First-principles data

With r2SCAN, we obtain for MoCrNiRu (Pmmm) a permittivity at 633 nm (ε1) of -5.6 and a permittivity at 633 nm (ε2) of 43.
With r2SCAN, we obtain for tetragonal InRu2La5 (I4/mcm) a permittivity at 633 nm (ε1) of -7.1 and a permittivity at 633 nm (ε2) of 26.
Calculations on cubic AlCuPdZr (F-43m) with r2SCAN yield a permittivity at 633 nm (ε1) of -1.1 and a permittivity at 633 nm (ε2) of 13.
Calculations on rhombohedral GaNi2Ba (R-3m) with r2SCAN yield a permittivity at 633 nm (ε1) of -1.5 and a permittivity at 633 nm (ε2) of 12.
With r2SCAN, we obtain for tetragonal Mn2YSi2C (P4/mmm) a permittivity at 633 nm (ε1) of 0.60 and a permittivity at 633 nm (ε2) of 18.
Calculations on Ni3Ti-type Pd3Zr with r2SCAN yield a permittivity at 633 nm (ε1) of 27 and a permittivity at 633 nm (ε2) of 31.
Calculations on tetragonal Al4Pt3PdSr2 (P-4m2) with r2SCAN yield a permittivity at 633 nm (ε1) of -11 and a permittivity at 633 nm (ε2) of 13.
Calculations on orthorhombic Rh3La4Ge (Pmm2) with r2SCAN yield a permittivity at 633 nm (ε1) of 5.1 and a permittivity at 633 nm (ε2) of 26.
With r2SCAN, we obtain for Ni20AlB14 (Fm-3m) a permittivity at 633 nm (ε1) of -4.1 and a permittivity at 633 nm (ε2) of 16.
With r2SCAN, we obtain for tetragonal Zn8Ni (I4/mmm) a permittivity at 633 nm (ε1) of -19 and a permittivity at 633 nm (ε2) of 20.
With r2SCAN, we obtain for orthorhombic NiY2Ge6 (Cmmm) a permittivity at 633 nm (ε1) of -2.4 and a permittivity at 633 nm (ε2) of 23.
Calculations on LaNiZn2 (Cmcm) with r2SCAN yield a permittivity at 633 nm (ε1) of 3.3 and a permittivity at 633 nm (ε2) of 23.
With r2SCAN, we obtain for tetragonal Pd5HfSi (P4/mmm) a permittivity at 633 nm (ε1) of 17 and a permittivity at 633 nm (ε2) of 31.
Calculations on orthorhombic PbIn4Sr3 (Cmcm) with r2SCAN yield a permittivity at 633 nm (ε1) of 3.8 and a permittivity at 633 nm (ε2) of 29.
Calculations on trigonal Pt2Nb3Ti4 (P-3m1) with r2SCAN yield a permittivity at 633 nm (ε1) of -12 and a permittivity at 633 nm (ε2) of 39.
With r2SCAN, we obtain for monoclinic Zn2Pt6Pd (C2/m) a permittivity at 633 nm (ε1) of -12 and a permittivity at 633 nm (ε2) of 19.
With r2SCAN, we obtain for monoclinic Au3Pt2Pd2 (C2/m) a permittivity at 633 nm (ε1) of -13 and a permittivity at 633 nm (ε2) of 19.
Calculations on orthorhombic Co3Fe3Si2 (Pmmm) with r2SCAN yield a permittivity at 633 nm (ε1) of 5.4 and a permittivity at 633 nm (ε2) of 25.
With r2SCAN, we obtain for tetragonal PtPdSr2 (P4/mmm) a permittivity at 633 nm (ε1) of -6.5 and a permittivity at 633 nm (ε2) of 16.
Calculations on orthorhombic Sn2NiLa5 (Pbam) with r2SCAN yield a permittivity at 633 nm (ε1) of 0.67 and a permittivity at 633 nm (ε2) of 18.
With r2SCAN, we obtain for Ba2SrZn9 (R-3m) a permittivity at 633 nm (ε1) of -3.5 and a permittivity at 633 nm (ε2) of 18.
With r2SCAN, we obtain for rhombohedral AlZn6PtBa2 (R-3m) a permittivity at 633 nm (ε1) of -6.1 and a permittivity at 633 nm (ε2) of 20.
Calculations on monoclinic RuLa2 (C2/m) with r²SCAN+rVV10 yield a permittivity at 633 nm (ε1) of 2.8 and a permittivity at 633 nm (ε2) of 26.
Calculations on orthorhombic Au3Pd2Mg3 (Pmmm) with r2SCAN yield a permittivity at 633 nm (ε1) of -9.0 and a permittivity at 633 nm (ε2) of 12.